DFT results

| Formula | Space group | Theory | Lattice constant a [Å] | Lattice constant b [Å] | Lattice constant c [Å] | Density [g/cm³] | Mean distance to the nearest neighbour [Å] | Shortest distance from Mg to its first shell of neighbours [Å] |
|---|---|---|---|---|---|---|---|---|
| LiMgLa2Ru2Si4 | C222 | r²SCAN | 5.948 | 10.42 | 5.946 | 5.618 | 2.604 | 2.542 |